Computed values

V2Sn2S7Se (P3m1), at 1 GPa by HISS -> computed band gap 0.00 eV
Cd3ZnS3Te (P3m1, #156), 3 GPa by DFT-PBEsol -> volume 24.3 Å³ per atom
C8H7ClO2Ru (P-1, #2), (001) in-plane biaxial strain of +3% by B1WC -> computed band gap 3.97 eV
SmCoSi (P4/nmm) by PBEsol+SOC -> computed band gap 0.00 eV